Calculated properties

r²SCAN+rVV10 predicts that Ca<sub>2</sub>MgBi<sub>2</sub> [#36] has a D<sub>calc</sub> of 5.60 g/cm³, a formation energy with respect to competing phases of -22 meV atom⁻¹ and an E<sub>coh</sub> of 3.17 eV atom⁻¹.